First-principles data

Q: What does PBE0-D3(BJ) give for the gas-phase reaction Ge(OMe)4 + H2O → Ge(OH)(OMe)3 + MeOH?
A: The magnitude of the imaginary frequency at the transition state is 855 1/cm, the transition-state O-H bond length (bond being broken) is 1.266 Å, the transition-state Ge-O bond length (bond being broken) is 1.965 Å, the R_TS(O-H) for bond formation is 1.151 Å and the R_TS(Ge-O) for bond formation is 1.992 Å.

Q: What does PBE0-D3(BJ) give for the gas-phase reaction TeH(iBu) → Te + isobutane?
A: The magnitude of the imaginary frequency at the transition state is 1015 1/cm, the transition-state Te-H bond length (bond being broken) is 1.721 Å, the transition-state Te-C bond length (bond being broken) is 2.443 Å and the R_TS(C-H) for bond formation is 1.443 Å.

Task: estimate the PBE0-D3(BJ) result for the gas-phase reaction GaH2(OEt) → GaH + EtOH.
Answer: magnitude of the imaginary frequency at the transition state 1442 1/cm, transition-state Ga-H bond length (bond being broken) 1.638 Å, transition-state Ga-O bond length (bond being broken) 1.980 Å and R_TS(O-H) for bond formation 1.396 Å

Q: What does PBE0-D3(BJ) give for the gas-phase reaction ScH3 + H2O → ScH2(OH) + H2?
A: The magnitude of the imaginary frequency at the transition state is 772 1/cm, the transition-state O-H bond length (bond being broken) is 1.130 Å, the transition-state Sc-H bond length (bond being broken) is 1.962 Å, the R(H-H) at the transition state, bond formation is 1.183 Å and the R_TS(Sc-O) for bond formation is 2.063 Å.

Q: What does PBE0-D3(BJ) give for the gas-phase reaction HfCl3(StBu) → HfCl3(SH) + Me2C=CH2?
A: The magnitude of the imaginary frequency at the transition state is 536 1/cm, the transition-state C-H bond length (bond being broken) is 1.161 Å, the transition-state S-C bond length (bond being broken) is 3.078 Å and the R_TS(S-H) for bond formation is 2.152 Å.

Q: What does ωB97M-V give for the gas-phase reaction TiH4 + H2S → TiH3(SH) + H2?
A: The magnitude of the imaginary frequency at the transition state is 500 1/cm, the transition-state S-H bond length (bond being broken) is 1.454 Å, the transition-state Ti-H bond length (bond being broken) is 1.732 Å, the R(H-H) at the transition state, bond formation is 1.368 Å and the R_TS(Ti-S) for bond formation is 2.596 Å.

Task: estimate the PBE0-D3(BJ) result for the gas-phase reaction AlH2(MeCp) → AlH + MeCpH (MeCpH: 1-methylcyclopentadiene) (remark: a bond opens before this saddle, over an unknown barrier).
Answer: absolute value of the TS imaginary frequency 634 1/cm, breaking Al-C bond distance at the TS 2.373 Å, breaking Al-H bond distance at the TS 1.798 Å and r(C···H) of the newly forming bond in the transition structure 1.344 Å

Q: What does PBE0-D3(BJ) give for the gas-phase reaction NbHF4 → NbF3 + HF?
A: The magnitude of the imaginary frequency at the transition state is 473 1/cm, the transition-state Nb-H bond length (bond being broken) is 1.969 Å, the transition-state Nb-F bond length (bond being broken) is 2.186 Å and the R_TS(F-H) for bond formation is 1.061 Å.

Q: What does PBE0-D3(BJ) give for the gas-phase reaction Sn(iPr)(NMe2)3 + HF → Sn(iPr)F(NMe2)2 + HNMe2?
A: The magnitude of the imaginary frequency at the transition state is 199 1/cm, the transition-state F-H bond length (bond being broken) is 1.178 Å, the transition-state Sn-N bond length (bond being broken) is 2.148 Å, the R_TS(N-H) for bond formation is 1.225 Å and the R_TS(Sn-F) for bond formation is 2.822 Å.

Q: What does PBE0-D3(BJ) give for the gas-phase reaction Ta(N(CH3)2)5 → TaH(N(CH3)2)4 + CH3NCH2?
A: The absolute value of the TS imaginary frequency is 163 1/cm, the breaking C-H bond distance at the TS is 2.058 Å, the breaking Ta-N bond distance at the TS is 2.52 Å and the r(Ta···H) of the newly forming bond in the transition structure is 1.836 Å.

Q: What does PBE0-D3(BJ) give for the gas-phase reaction Zr(iPr)Cl3 → ZrHCl3 + propene?
A: The magnitude of the imaginary frequency at the transition state is 273 1/cm, the transition-state C-H bond length (bond being broken) is 1.794 Å, the transition-state Zr-C bond length (bond being broken) is 2.560 Å and the R_TS(Zr-H) for bond formation is 1.841 Å.

Task: estimate the PBE0-D3(BJ) result for the gas-phase reaction SiH3(NHMe) → SiH4 + HN=CH2.
Answer: magnitude of the imaginary frequency at the transition state 917 1/cm, transition-state C-H bond length (bond being broken) 1.991 Å, transition-state Si-N bond length (bond being broken) 1.824 Å and R_TS(Si-H) for bond formation 1.763 Å

Q: What does PBE0-D3(BJ) give for the gas-phase reaction Y(Me-amd)3 + H2O → Y(OH)(Me-amd)2 + HMe-amd (Me-amd: N,N'-dimethylacetamidinato)?
A: The magnitude of the imaginary frequency at the transition state is 718 1/cm, the transition-state O-H bond length (bond being broken) is 1.181 Å, the transition-state Y-N bond length (bond being broken) is 2.715 Å, the R_TS(N-H) for bond formation is 1.302 Å and the R_TS(Y-O) for bond formation is 2.304 Å.

Q: What does PBE0-D3(BJ) give for the gas-phase reaction TiEt(OMe)3 → TiH(OMe)3 + C2H4?
A: The magnitude of the imaginary frequency at the transition state is 274 1/cm, the transition-state C-H bond length (bond being broken) is 1.806 Å, the transition-state Ti-C bond length (bond being broken) is 2.447 Å and the R_TS(Ti-H) for bond formation is 1.731 Å.

Q: What does PBE0-D3(BJ) give for the gas-phase reaction InH2(OiPr) → InH3 + Me2CO?
A: The magnitude of the imaginary frequency at the transition state is 654 1/cm, the transition-state C-H bond length (bond being broken) is 1.718 Å, the transition-state In-O bond length (bond being broken) is 2.231 Å and the R_TS(In-H) for bond formation is 1.858 Å.

Task: estimate the PBE0-D3(BJ) result for the gas-phase reaction InEt2(hmds) + H2O → InEt(hmds)(OH) + C2H6 (hmds: bis(trimethylsilyl)amido).
Answer: magnitude of the imaginary frequency at the transition state 1338 1/cm, transition-state O-H bond length (bond being broken) 1.213 Å, transition-state In-C bond length (bond being broken) 2.430 Å, R_TS(C-H) for bond formation 1.444 Å and R_TS(In-O) for bond formation 2.222 Å

Task: estimate the PBE0-D3(BJ) result for the gas-phase reaction ReO3Me + HF → ReO3F + CH4.
Answer: magnitude of the imaginary frequency at the transition state 931 1/cm, transition-state F-H bond length (bond being broken) 1.225 Å, transition-state Re-C bond length (bond being broken) 2.329 Å, R_TS(C-H) for bond formation 1.313 Å and R_TS(Re-F) for bond formation 2.118 Å

Task: estimate the PBE0-D3(BJ) result for the gas-phase reaction Be(OiPr)2 → BeH(OiPr) + Me2CO.
Answer: magnitude of the imaginary frequency at the transition state 227 1/cm, transition-state C-H bond length (bond being broken) 2.228 Å, transition-state Be-O bond length (bond being broken) 1.681 Å and R_TS(Be-H) for bond formation 1.397 Å

Task: estimate the PBE0-D3(BJ) result for the gas-phase reaction SiH2Cl2 + HF → SiH2FCl + HCl.
Answer: magnitude of the imaginary frequency at the transition state 258 1/cm, transition-state F-H bond length (bond being broken) 1.018 Å, transition-state Si-Cl bond length (bond being broken) 2.339 Å, R_TS(Cl-H) for bond formation 1.733 Å and R_TS(Si-F) for bond formation 1.943 Å

Q: What does PBE0-D3(BJ) give for the gas-phase reaction Al(C2H5)2(CH3O) → AlH(C2H5)(CH3O) + C2H4?
A: The absolute value of the TS imaginary frequency is 654 1/cm, the breaking C-H bond distance at the TS is 1.736 Å, the breaking Al-C bond distance at the TS is 2.139 Å and the r(Al···H) of the newly forming bond in the transition structure is 1.678 Å.

Q: What does PBE0-D3(BJ) give for the gas-phase reaction HfBr4 + HF → HfFBr3 + HBr?
A: The magnitude of the imaginary frequency at the transition state is 473 1/cm, the transition-state F-H bond length (bond being broken) is 1.233 Å, the transition-state Hf-Br bond length (bond being broken) is 2.829 Å, the R_TS(Br-H) for bond formation is 1.620 Å and the R_TS(Hf-F) for bond formation is 2.059 Å.

Q: What does PBE0-D3(BJ) give for the gas-phase reaction BiMe3 + NH3 → BiMe2(NH2) + CH4?
A: The magnitude of the imaginary frequency at the transition state is 830 1/cm, the transition-state N-H bond length (bond being broken) is 1.143 Å, the transition-state Bi-C bond length (bond being broken) is 2.830 Å, the R_TS(C-H) for bond formation is 1.634 Å and the R_TS(Bi-N) for bond formation is 2.311 Å.

Q: What does PBE0-D3(BJ) give for the gas-phase reaction Sb(OiPr)3 + H2O → Sb(OH)(OiPr)2 + iPrOH?
A: The magnitude of the imaginary frequency at the transition state is 573 1/cm, the transition-state O-H bond length (bond being broken) is 1.333 Å, the transition-state Sb-O bond length (bond being broken) is 2.163 Å, the R_TS(O-H) for bond formation is 1.108 Å and the R_TS(Sb-O) for bond formation is 2.198 Å.

Q: What does PBE0-D3(BJ) give for the gas-phase reaction HfCp2Cl2 + NH3 → HfCpCl2(NH2) + CpH?
A: The magnitude of the imaginary frequency at the transition state is 862 1/cm, the transition-state N-H bond length (bond being broken) is 1.511 Å, the transition-state Hf-C bond length (bond being broken) is 3.800 Å, the R_TS(C-H) for bond formation is 1.275 Å and the R_TS(Hf-N) for bond formation is 2.128 Å.